[TM] GaAu₂Y₂ (Cmmm): calculated bandgap energy = 0.00 eV